Simulation summary

Ir2PtPdSi4 (Pm) (ε_biax = +1.6% in the (001) plane) was studied in PET-MAD-S 1.6 (machine-learned potential), where its volume equals 14.9 Å³ per atom. Ti5Ge3 (P6_3/mcm) was studied in GGA-PBE, where its density of states within about 0.4 eV of the Fermi level equals 0.772 states/eV per atom. Within GGA-PBEsol, Na2SnTeO6 (R-3) is found to have a lowest optical phonon at the zone centre (negative if imaginary) of 65.03 cm⁻¹. Within r²SCAN, NbWSn2Se8 (P3m1) (at p = 6 GPa) is found to have a calculated band gap of 0.00 eV. Re3MoO12 (Cmmm) was studied in PET-OMat-S (machine-learned potential), where its volume equals 13.7 Å³ per atom. Within GGA-PBEsol, Zr4HfO10 (R-3m) (at 12 GPa) is found to have a change in volume of -4.184 %. Within PET-MAD-S 1.6 (machine-learned potential), Zn5STe4 (R3m) is found to have a bulk modulus of 51 GPa. Within GGA-PBE, HfTi3O8 (P-4m2) (strained +4.5% in shear between [110] and [001]) (remark: doubtful: the cells may differ in a second way, such as a distortion that only some of them made, so their differences needn't come from the stated change) is found to have a mean distance to the nearest neighbour of 1.949 Å, a shortest distance from Ti to its first shell of neighbours of 1.892 Å and a longest distance from Ti to its first shell of neighbours of 2.062 Å.